Computed values

Calculations on GaAlAuAgSe4 (I-4) with PBEsol+D3 (remark: doubtful: it includes the strain energy of another functional's geometry) yield an energy of mixing from AgAuGa2Se4 and AgAuAl2Se4 in the I-4 structure of 1.248 meV/atom.